Simulation summary

B<sub>2</sub>H<sub>6</sub> on rutile TiO<sub>2</sub>(110) with a fluorinated surface of 5.2 terminal and 5.2 bridging F per nm², coverage 0.87 per nm², intact by r2SCAN+rVV10 (remark: the surface is metastable, as it has a lower form; at best metastable, as a reacted form is lower in r2SCAN+rVV10) => shortest nonbonded distance from adsorbate H to surface F 2.47 Å, largest change in B-H bond length on adsorption 0.005 Å